In2Ni (I4/mcm) was studied in PBE, where its ΔE_f equals -0.12 eV atom⁻¹.